Simulation summary

FeAlNi2 (P4/mmm), in the Ni2MnFe lattice / PW91 / density of electronic states g(E) within roughly 0.2 eV on either side of the Fermi level 0.745 states/eV per atom / average electron speed at the Fermi level 3.340 10⁵ m/s / DOS spin polarization near EF -43.64 % / maximum spin magnetic moment on a single atom 2.763 μ_B
ZrHfO4 (P-4m2) / WC / calculated lowest direct bandgap 4.287 eV